Simulation summary

r²SCAN run on AlN, Zn_{Al}-Ga_{Al} complex, charge state -1 finished: net Bader charge of one nitrogen atom located 1.2 Å from the centre of the defect = -2.05 e, net Bader charge of one nitrogen atom located 2.1 Å from the centre of the defect = -2.21 e, mean Bader charge on 2 N atoms at 2.5 Å from the defect centre = -2.26 e, mean Bader charge on 4 Al atoms at 2.7 Å from the defect centre = 2.41 e, mean Bader charge on 2 N atoms at 3.1 Å from the defect centre = -2.22 e, net Bader charge of one nitrogen atom located 3.4 Å from the centre of the defect = -2.27 e